DFT results

InGaZnO4 in a low-density amorphous state at 5.53 g/cm³, Zn atom (bonded to 4 O; to 5 O without the defect; 3.79 Å from the defect) at an O vacancy holding one H (charge -1; as H on metal; the missing O was bonded to 2 In and 1 Ga; nearest metals In at 1.4 Å, In at 2.1 Å, Ga at 2.7 Å, Ga at 3.2 Å and Zn at 3.2 Å)
functional: LAK on r2SCAN geometries
remark: such values missed their lab check; a learned potential made the glass; it may ionize in a larger cell; metals trap two of the electrons, and in HSE06 such forms are almost never as stable as charge +1
C_Q (e²qQ/h) of ⁶⁷Zn: -20.9 MHz